Simulation summary

With PBEsol, we obtain for a neutral vacancy on the Ge sublattice (V_Ge) (site 1 of 14) in Ge7Si in Pm, No. 6 (32-atom host supercell) a mean radial displacement of the defect's first coordination shell (positive outward) of -0.298 Å and a greatest distance moved by any host atom of 0.587 Å.
With r2SCAN, we obtain for a neutral Cd antisite on the Au site (Cd_Au) in CsAuCdSe2 in C2/m, No. 12 (30-atom host supercell) a mean radial displacement of the defect's first coordination shell (positive outward) of 0.061 Å and a greatest distance moved by any host atom of 0.229 Å.
Calculations on a neutral Ge vacancy (site 3 of 3) in Rh5Ge7 in I4mm (36-atom cell) with r2SCAN yield a mean radial displacement of the defect's first coordination shell (positive outward) of 0.114 Å and a greatest distance moved by any host atom of 0.261 Å.
With r2SCAN, we obtain for a neutral vacancy on the Mg sublattice (V_Mg) (next to 2 Hf and 10 Mg) in CaMg14Hf in P-6m2, No. 187 (32-atom host supercell) a mean radial displacement of the defect's first coordination shell (positive outward) of -0.033 Å and a greatest distance moved by any host atom of 0.080 Å.
Calculations on a neutral vacancy on the C sublattice (V_C) in GeSi6C in Pmm2, No. 25 (32-atom host supercell) with r2SCAN yield a mean radial displacement of the defect's first coordination shell (positive outward) of 0.155 Å and a greatest distance moved by any host atom of 0.297 Å.
Calculations on a neutral vacancy on the Mg sublattice (V_Mg) (next to 1 Ir, 3 Mg and 3 Pd) in Mg6IrPd2 in P-3m1, No. 164 (36-atom host supercell) with r2SCAN yield a mean radial displacement of the defect's first coordination shell (positive outward) of -0.468 Å and a greatest distance moved by any host atom of 1.063 Å.
Calculations on a neutral P vacancy (site 1 of 3) in TaNb5As3P3 in Imm2 (48-atom cell) with r2SCAN yield a mean radial displacement of the defect's first coordination shell (positive outward) of 0.025 Å and a greatest distance moved by any host atom of 0.069 Å.
With r²SCAN+D3(BJ), we obtain for a neutral vacancy on the S sublattice (V_S) (site 1 of 2) in Hf4S2Se5Te in P3m1, No. 156 (48-atom host supercell) a mean radial displacement of the defect's first coordination shell (positive outward) of 0.023 Å and a greatest distance moved by any host atom of 0.046 Å.
Calculations on a neutral In-on-Au antisite (next to 5 Au, 4 In and 1 Sn) in Au6In2Sn in C2/m (27-atom cell) with PBEsol yield a mean radial displacement of the defect's first coordination shell (positive outward) of 0.045 Å and a greatest distance moved by any host atom of 0.254 Å.
Calculations on a neutral vacancy on the Sn sublattice (V_Sn) (site 1 of 2) in MgIn12Sn3 in P4/mmm, No. 123 (32-atom host supercell) with PBEsol yield a mean radial displacement of the defect's first coordination shell (positive outward) of -0.080 Å and a greatest distance moved by any host atom of 0.179 Å.
With r2SCAN, we obtain for a neutral vacancy on the Ta sublattice (v_Ta) (site 2 of 3) in Ta4NbVN6 in P-6, No. 174 (36-atom host supercell) a mean radial displacement of the defect's first coordination shell (positive outward) of 0.066 Å and a greatest distance moved by any host atom of 0.080 Å.
With r2SCAN, we obtain for a neutral vacancy on the O sublattice (V_O) (2-fold site) in lead hafnate (PbHfO3) in Ima2, No. 46 (30-atom host supercell) a mean radial displacement of the defect's first coordination shell (positive outward) of 0.337 Å and a greatest distance moved by any host atom of 0.628 Å.
Calculations on a neutral W-on-Ta antisite (site 2 of 3) in Ta5W3 in P4/mmm (32-atom cell) with r2SCAN yield a mean radial displacement of the defect's first coordination shell (positive outward) of -0.014 Å and a greatest distance moved by any host atom of 0.028 Å.
Calculations on a neutral Fe vacancy (site 1 of 2) in Fe3RhSb8 in P2/m (24-atom cell) with PBEsol yield a mean radial displacement of the defect's first coordination shell (positive outward) of -0.025 Å and a greatest distance moved by any host atom of 0.074 Å.
With r2SCAN, we obtain for a neutral Ge antisite on the Mn site (Ge_Mn) in YCuMnGe2 in I-4m2, No. 119 (25-atom host supercell) a mean radial displacement of the defect's first coordination shell (positive outward) of 0.070 Å and a greatest distance moved by any host atom of 0.079 Å.
Calculations on a neutral Ga antisite on the As site (Ga_As) (site 5 of 6) in InGaAl4As6 in Pm, No. 6 (24-atom host supercell) with r2SCAN yield a mean radial displacement of the defect's first coordination shell (positive outward) of 0.050 Å and a greatest distance moved by any host atom of 0.073 Å.
With r2SCAN, we obtain for a neutral vacancy on the Ti sublattice (V_Ti) in MgTiGa2 in P4/mmm, No. 123 (32-atom host supercell) a mean radial displacement of the defect's first coordination shell (positive outward) of -0.049 Å and a greatest distance moved by any host atom of 0.213 Å.
With r2SCAN, we obtain for a neutral vacancy on the Sn sublattice (V_Sn) in MgLa9Sn2 in P4/mmm, No. 123 (24-atom host supercell) a mean radial displacement of the defect's first coordination shell (positive outward) of 0.042 Å and a greatest distance moved by any host atom of 0.095 Å.
Calculations on a neutral Ta antisite on the Ni site (Ta_Ni) in Ta2Pd9Ni in P4/mmm, No. 123 (48-atom host supercell) with r2SCAN yield a mean radial displacement of the defect's first coordination shell (positive outward) of -0.015 Å and a greatest distance moved by any host atom of 0.050 Å.
With PBEsol, we obtain for a neutral vacancy on the S sublattice (V_S) (site 2 of 2) in Cd2SSe in Pmm2, No. 25 (24-atom host supercell) a mean radial displacement of the defect's first coordination shell (positive outward) of -0.223 Å and a greatest distance moved by any host atom of 0.615 Å.
Calculations on a neutral Pt vacancy (next to 2 Ni and 7 Y) in Y3Pt2Ni in P21/m (24-atom cell) with r2SCAN yield a mean radial displacement of the defect's first coordination shell (positive outward) of 0.022 Å and a greatest distance moved by any host atom of 0.100 Å.
Calculations on a neutral vacancy on the Rb sublattice (V_Rb) in RbBrCl2 in P63/mmc, No. 194 (32-atom host supercell) with r2SCAN yield a mean radial displacement of the defect's first coordination shell (positive outward) of 0.038 Å and a greatest distance moved by any host atom of 0.056 Å.
Calculations on a neutral Pd-on-Ti antisite (next to 6 Al, 4 Pd and 4 Ti) in Ti3Pd2Al2 in R-3m (28-atom cell) with r2SCAN yield a mean radial displacement of the defect's first coordination shell (positive outward) of -0.016 Å and a greatest distance moved by any host atom of 0.159 Å.
With r2SCAN, we obtain for a neutral Ge antisite on the Si site (Ge_Si) (site 3 of 5) in Sn2Si5C6Ge in P1, No. 1 (28-atom host supercell) a mean radial displacement of the defect's first coordination shell (positive outward) of 0.070 Å and a greatest distance moved by any host atom of 0.078 Å.
With r2SCAN, we obtain for a neutral vacancy on the Cr sublattice (V_Cr) in Hf2TiCrN4 in I-4m2, No. 119 (32-atom host supercell) a mean radial displacement of the defect's first coordination shell (positive outward) of 0.111 Å and a greatest distance moved by any host atom of 0.129 Å.
Calculations on a neutral In vacancy in In2BiTe in R-3m (28-atom cell) with r2SCAN yield a mean radial displacement of the defect's first coordination shell (positive outward) of -0.210 Å and a greatest distance moved by any host atom of 0.506 Å.
With r2SCAN, we obtain for a neutral Ge vacancy in NbWGeSi3 in P4mm (24-atom cell) a mean radial displacement of the defect's first coordination shell (positive outward) of -0.017 Å and a greatest distance moved by any host atom of 0.047 Å.
Calculations on a neutral vacancy on the P sublattice (V_P) (next to 3 Cu) in Ca2AuCuP2 in P-6m2, No. 187 (24-atom host supercell) with r2SCAN yield a mean radial displacement of the defect's first coordination shell (positive outward) of 0.201 Å and a greatest distance moved by any host atom of 0.201 Å.
With r2SCAN, we obtain for a neutral La antisite on the Co site (La_Co) in LaCoGa6 in P4/mmm, No. 123 (32-atom host supercell) a mean radial displacement of the defect's first coordination shell (positive outward) of 0.404 Å and a greatest distance moved by any host atom of 0.404 Å.
With PBEsol, we obtain for a neutral O vacancy (site 2 of 3) in HfSn3O8 in Immm (24-atom cell) a mean radial displacement of the defect's first coordination shell (positive outward) of -0.042 Å and a greatest distance moved by any host atom of 0.461 Å.
Calculations on a neutral Nb vacancy (next to 5 Al, 7 Co and 4 Nb) in NbCoAl in Amm2 (36-atom cell) with r2SCAN yield a mean radial displacement of the defect's first coordination shell (positive outward) of -0.024 Å and a greatest distance moved by any host atom of 0.277 Å.
Calculations on a neutral Hf vacancy (site 2 of 2) in Hf2ZrN2 in R3m (35-atom cell) with r2SCAN yield a mean radial displacement of the defect's first coordination shell (positive outward) of 0.105 Å and a greatest distance moved by any host atom of 0.125 Å.